calcium azide (Ca(N3)2) in Fd-3m by r²SCAN → crystal density 0.40 g/cm³, ΔE vs. competing phases 218 meV/atom, cohesive energy 4.46 eV per atom; vs experiment: Ca(N3)2 (Fddd): density = 2.2 g/cm³